Relaxed structures from a DFT study of Ru(Me-amd)2(CO)2 adsorbed on Ru(0001) precovered with 5.0 H per nm²

They can include metastable forms and reference structures, such as a clean host or a free molecule. Learned potentials proposed many of the starting structures, and made any amorphous part.

A slab (C10H26N4O2Ru101), relaxed in rev-vdW-DF2 with the first 50 atoms held:
143
Lattice="13.5531 0 0 -6.7765 11.7373 0 0 0 27.5" pbc="T T F"
Ru 0 1.565 6
Ru 2.711 1.565 6
Ru 5.421 1.565 6
Ru 8.132 1.565 6
Ru 10.842 1.565 6
Ru -1.355 3.912 6
Ru 1.355 3.912 6
Ru 4.066 3.912 6
Ru 6.777 3.912 6
Ru 9.487 3.912 6
Ru -2.711 6.26 6
Ru 0 6.26 6
Ru 2.711 6.26 6
Ru 5.421 6.26 6
Ru 8.132 6.26 6
Ru -4.066 8.607 6
Ru -1.355 8.607 6
Ru 1.355 8.607 6
Ru 4.066 8.607 6
Ru 6.776 8.607 6
Ru -5.421 10.955 6
Ru -2.711 10.955 6
Ru 0 10.955 6
Ru 2.711 10.955 6
Ru 5.421 10.955 6
Ru 1.355 0.782 8.138
Ru 4.066 0.782 8.138
Ru 6.777 0.782 8.138
Ru 9.487 0.782 8.138
Ru 12.198 0.782 8.138
Ru 0 3.13 8.138
Ru 2.711 3.13 8.138
Ru 5.421 3.13 8.138
Ru 8.132 3.13 8.138
Ru 10.843 3.13 8.138
Ru -1.355 5.477 8.138
Ru 1.355 5.477 8.138
Ru 4.066 5.477 8.138
Ru 6.777 5.477 8.138
Ru 9.487 5.477 8.138
Ru -2.711 7.825 8.138
Ru 0 7.825 8.138
Ru 2.711 7.825 8.138
Ru 5.421 7.825 8.138
Ru 8.132 7.825 8.138
Ru -4.066 10.172 8.138
Ru -1.355 10.172 8.138
Ru 1.355 10.172 8.138
Ru 4.066 10.172 8.138
Ru 6.777 10.172 8.138
Ru 0.005 1.57 10.268
Ru 2.717 1.56 10.276
Ru 5.431 1.564 10.269
Ru 8.137 1.557 10.28
Ru 10.841 1.553 10.263
Ru -1.356 3.918 10.269
Ru 1.358 3.919 10.277
Ru 4.071 3.914 10.269
Ru 6.778 3.908 10.268
Ru 9.483 3.913 10.276
Ru -2.712 6.267 10.273
Ru 0 6.259 10.273
Ru 2.711 6.259 10.267
Ru 5.429 6.264 10.253
Ru 8.134 6.263 10.276
Ru -4.064 8.604 10.257
Ru -1.356 8.59 10.26
Ru 1.36 8.611 10.266
Ru 4.071 8.604 10.251
Ru 6.772 8.612 10.263
Ru -5.419 10.948 10.284
Ru -2.72 10.96 10.268
Ru 0.004 10.97 10.269
Ru 2.689 10.954 10.265
Ru 5.428 10.966 10.26
Ru 4.078 0.79 12.337
Ru 12.222 0.821 12.311
Ru 5.41 3.141 12.316
Ru 8.12 3.141 12.334
Ru 10.861 3.122 12.329
Ru 4.096 5.458 12.332
Ru 5.452 7.789 12.3
Ru 8.124 7.851 12.343
Ru -4.056 10.161 12.347
Ru -1.389 10.184 12.29
Ru 1.355 0.783 12.369
Ru 6.807 0.809 12.406
Ru 9.491 0.795 12.389
Ru -0.003 3.111 12.368
Ru 2.748 3.128 12.371
Ru -1.34 5.46 12.4
Ru 1.376 5.491 12.37
Ru 6.75 5.474 12.35
Ru 9.467 5.469 12.409
Ru 2.742 7.827 12.367
Ru -2.735 7.859 12.366
Ru 0.04 7.855 12.402
Ru 1.31 10.117 12.383
Ru 4.134 10.175 12.358
Ru 6.791 10.178 12.355
H 1.337 2.324 13.431
H -0.001 4.713 13.435
H 2.757 4.713 13.43
H 8.105 4.688 13.445
H 10.848 4.676 13.426
H -4.085 7.08 13.428
H -1.348 7.055 13.388
H -4.071 11.704 13.424
N 0.548 9.046 14.177
C 4.765 10.192 14.257
H -1.235 10.284 14.269
N 7.062 0.968 14.518
N 2.714 8.15 14.479
N 9.415 0.755 14.555
H 4.968 0.84 14.66
H 11.501 1.067 14.655
H 4.63 7.357 14.784
O 5.837 10.112 14.813
Ru 2.807 10.3 14.761
C -0.608 9.602 14.901
H 10.532 2.513 15.046
C 1.536 8.567 15.072
C 8.199 1.067 15.178
C 10.591 1.415 15.169
C 5.814 1.222 15.253
H 3.307 6.306 15.338
C 3.65 7.352 15.285
H -1.275 8.81 15.274
H 5.651 2.305 15.393
H -0.276 10.257 15.724
H 5.79 0.718 16.232
H 10.713 1.167 16.233
H 0.556 7.031 16.173
H 3.786 7.766 16.295
C 1.087 7.978 16.385
H 8.615 2.664 16.529
C 8.255 1.622 16.579
C 3.149 10.376 16.586
H 0.407 8.638 16.932
H 1.933 7.759 17.042
H 7.278 1.639 17.066
H 8.947 1.061 17.216
O 3.395 10.411 17.728

A slab (H8Ru100), relaxed in rev-vdW-DF2 with the first 50 atoms held:
108
Lattice="13.5531 0 0 -6.7765 11.7373 0 0 0 27.5" pbc="T T F"
Ru 0 1.565 6
Ru 2.711 1.565 6
Ru 5.421 1.565 6
Ru 8.132 1.565 6
Ru 10.842 1.565 6
Ru -1.355 3.912 6
Ru 1.355 3.912 6
Ru 4.066 3.912 6
Ru 6.777 3.912 6
Ru 9.487 3.912 6
Ru -2.711 6.26 6
Ru 0 6.26 6
Ru 2.711 6.26 6
Ru 5.421 6.26 6
Ru 8.132 6.26 6
Ru -4.066 8.607 6
Ru -1.355 8.607 6
Ru 1.355 8.607 6
Ru 4.066 8.607 6
Ru 6.776 8.607 6
Ru -5.421 10.955 6
Ru -2.711 10.955 6
Ru 0 10.955 6
Ru 2.711 10.955 6
Ru 5.421 10.955 6
Ru 1.355 0.782 8.138
Ru 4.066 0.782 8.138
Ru 6.777 0.782 8.138
Ru 9.487 0.782 8.138
Ru 12.198 0.782 8.138
Ru 0 3.13 8.138
Ru 2.711 3.13 8.138
Ru 5.421 3.13 8.138
Ru 8.132 3.13 8.138
Ru 10.843 3.13 8.138
Ru -1.355 5.477 8.138
Ru 1.355 5.477 8.138
Ru 4.066 5.477 8.138
Ru 6.777 5.477 8.138
Ru 9.487 5.477 8.138
Ru -2.711 7.825 8.138
Ru 0 7.825 8.138
Ru 2.711 7.825 8.138
Ru 5.421 7.825 8.138
Ru 8.132 7.825 8.138
Ru -4.066 10.172 8.138
Ru -1.355 10.172 8.138
Ru 1.355 10.172 8.138
Ru 4.066 10.172 8.138
Ru 6.777 10.172 8.138
Ru 0 1.565 10.266
Ru 2.714 1.562 10.274
Ru 5.426 1.564 10.262
Ru 8.134 1.558 10.265
Ru 10.842 1.561 10.263
Ru -1.357 3.913 10.271
Ru 1.357 3.912 10.279
Ru 4.067 3.911 10.268
Ru 6.775 3.91 10.275
Ru 9.488 3.911 10.277
Ru -2.713 6.263 10.275
Ru 0.001 6.261 10.271
Ru 2.714 6.261 10.271
Ru 5.423 6.264 10.253
Ru 8.128 6.26 10.279
Ru -4.068 8.604 10.261
Ru -1.352 8.606 10.269
Ru 1.36 8.611 10.261
Ru 4.066 8.605 10.275
Ru 6.77 8.611 10.264
Ru -5.419 10.952 10.267
Ru -2.709 10.955 10.274
Ru 0.003 10.955 10.271
Ru 2.712 10.956 10.275
Ru 5.422 10.956 10.273
Ru 6.778 0.78 12.332
Ru 9.49 0.786 12.332
Ru 12.187 0.781 12.332
Ru 5.419 3.111 12.333
Ru 4.085 5.484 12.347
Ru 2.706 7.833 12.333
Ru 5.423 7.825 12.329
Ru 8.111 7.854 12.348
Ru -1.346 10.178 12.336
Ru 1.354 10.175 12.333
Ru 4.07 10.17 12.334
Ru 6.768 10.168 12.334
Ru 1.342 0.77 12.372
Ru 4.102 0.781 12.353
Ru -0.013 3.101 12.375
Ru 2.749 3.124 12.376
Ru 8.113 3.102 12.354
Ru 10.845 3.092 12.354
Ru -1.335 5.465 12.401
Ru 1.377 5.506 12.376
Ru 6.746 5.472 12.351
Ru 9.467 5.467 12.407
Ru -2.709 7.869 12.375
Ru 0.019 7.851 12.351
Ru -4.056 10.165 12.351
H 1.336 2.31 13.425
H -0.003 4.701 13.428
H 2.761 4.726 13.431
H 8.101 4.682 13.427
H 10.84 4.676 13.418
H -4.087 7.08 13.412
H -1.341 7.075 13.411
H -4.066 11.711 13.416
